First-principles data

formula	space group	system	experiment	method	remark	result
Al2 C1 Hf4 N1	P3̄m1	(112̄0)-oriented surface, slab thickness = 6.4 Å	-	PET-OMat-S (machine-learned potential)	-	specific surface energy 1.93 J/m2
BiSbSTe2	R3m	sheet, 1 layer	-	PBE+D3(BJ)	-	average nearest-neighbor distance 2.961 Å; vertical distance between the top and bottom atoms 6.964 Å; cell parameter a 4.173 Å
TaC (tantalum carbide)	P6₃mc	-	TaC (Fm-3m): density 14.48 g/cm³ (theoretical density)	PBE	-	cell parameter a 3.425 Å; cell parameter along the c axis 11.09 Å; ρ 11.37 g/cm3; average nearest-neighbor distance 2.082 Å; minimum nearest-neighbour distance 2.073 Å
tetragonal strontium molybdate	-	(001)-oriented surface, slab thickness = 12.2 Å	-	PBE0@PBE	-	calculated min. direct gap 6.207 eV
Fe2 Ga1 N1 Ni1	P4/mmm	-	-	LDA	-	electronic density of states near the Fermi level (within about 0.4 eV) 0.958 states/eV per atom; spin polarization near the Fermi level -26.95 %; max. atomic spin moment ms 1.512 μB
Bi1 Sb1 Se1 Te2	R3m	two-dimensional crystal, 1L	-	PBE+D3(BJ)	-	E_form -0.16 eV atom⁻¹
HfTi3	Imm2	-	-	PET-MAD-S 1.6 (machine-learned potential)	-	atomic volume 18.8 Å³/atom
zinc-blende cadmium telluride	-	Hg_Cd center, sublattice concentration 1/16	-	r2SCAN	-	substitution energy E_sub 0.77 eV
Ag1 Au4	Immm	-	-	r2SCAN+D3(BJ)	-	electronic density of states near the Fermi level (within about 0.2 eV) 0.246 states/eV per atom
Cu1 P1 Sr1	P6₃/mmc	Te_P center, sublattice concentration 1/8	-	PBEsol	doubtful	electronic density of states near the Fermi level (within about 0.4 eV) 0.235 states/eV per atom
antifluorite rubidium selenide	Fm3̄m	(110)-oriented surface, slab thickness = 11.5 Å	-	PBE0@PBE	-	ionisation energy 4.39 eV
O4 Si1 Sn1	I4₁/amd	(110)-oriented surface, slab thickness = 7.0 Å	-	PBE	-	average nearest-neighbor distance 1.748 Å; height difference between the highest and lowest nuclei in the film 6.631 Å; minimum nearest-neighbour distance 1.652 Å
2H-tin disulfide	-	two-dimensional crystal, thickness of 3 layers	bulk SnS2 (CdI2 type (C6), P-3m1): smallest direct gap 2.88 eV (direct transition, optical absorption)	PBE	-	calculated min. direct gap 1.674 eV
GeO (germanium monoxide)	P4/nmm	two-dimensional crystal, thickness of 2 layers	-	rev-vdW-DF2	-	energy of cleavage 0.50 J/m2
HfO2	P42/nmc	(100) surface, 7.1 Å film	-	AM05	-	ionisation energy 5.67 eV
rutile TiO2	P42/mnm	(001) surface, 5.9 Å film	bulk TiO2 (rutile, P42/mnm): smallest direct gap 3.2 eV	PBE	-	calculated min. direct gap 2.749 eV
Al5InP3As3	Cm	-	-	PBEsol	-	calculated band gap Eg 1.38 eV
Al3 In1	R3̄m	V_Al⁰ center, 36-atom supercell at -1.5% equibiaxial strain parallel to (111), In-rich growth conditions	-	PBE	doubtful	defect formation energy 0.10 eV
Si2 Ta1 Ti1	P6̄m2	-	-	PBEsol	-	electronic density of states near the Fermi level (within about 0.4 eV) 0.501 states/eV per atom
SiGe	Imm2	Sb substituting for Ge, 1 in 16	-	PET-OMAD-S (machine-learned potential)	-	substitution energy E_sub 0.67 eV
delta′-dititanium nitride	-	(100)-oriented surface, slab thickness = 10.3 Å	-	PET-MAD-S 1.6 (machine-learned potential)	-	specific surface energy 2.14 J/m2
Al4 As1 P3	Cm	(010)-oriented surface, slab thickness = 7.8 Å	-	PBEsol	-	average nearest-neighbor distance 2.352 Å; height difference between the highest and lowest nuclei in the film 6.538 Å; minimum nearest-neighbour distance 2.327 Å
Ge1 S1 Se7 Sn3	Pm	two-dimensional crystal, 1L	-	LDA	-	ionisation energy 6.11 eV
In4As3Sb	Cm	neutral H interstitial, 32-atom cell	-	r2SCAN	-	maximum displacement of a host atom from its unrelaxed position 0.605 Å
cubic RbCdF3	Pm-3m	neutral F vacancy, 40-atom cell, from the pure elements	-	PBE	-	defect formation energy 4.81 eV
Al1 As4 Ga4 Sb1	Cm	(010)-oriented surface, slab thickness = 6.1 Å	-	r2SCAN+rVV10	doubtful: it includes the strain energy of another functional's geometry	specific surface energy 0.86 J/m2
Au1 Pd1	P4/nmm	-	-	PBEsol	-	mean Fermi velocity ⟨vF⟩ 3.859 10⁵ m/s
CoNi3Si8	Pm-3m	Ag substituting for Ni, 1 in 6	-	PBE	-	electronic density of states near the Fermi level (within about 0.4 eV) 0.256 states/eV per atom
Al2 In4 P5 Sb1	Pm	-	-	HSE06@PBE	-	calculated band gap Eg 0.98 eV
N4 Ta3 W1	P6̄m2	Bi_W center, sublattice concentration 1/4	-	PET-MAD-S 1.6 (machine-learned potential)	-	substitution energy E_sub 3.81 eV
cuprite cuprous oxide	-	Ni_Cu center, sublattice concentration 1/16	-	r2SCAN	-	substitution energy E_sub 0.38 eV
Be3 O4 Zn1	Amm2	(110)-oriented surface, slab thickness = 3.9 Å	-	PBE	-	electron affinity 3.13 eV